With B3LYP-D4/C-PCM with no outer waters, we obtain for Ti(C3H2O4)2(OH)2²⁻ (aq) (octahedral, singlet, ligand bound by 4 carboxyl O; ligand, in any protonation state: malonate) a shortest titanium–carboxyl oxygen bond length of 1.995 angstrom, a maximum Ti–O(carboxyl) bond distance of 2.056 angstrom and a titanium–hydroxide bond length of 1.843 angstrom.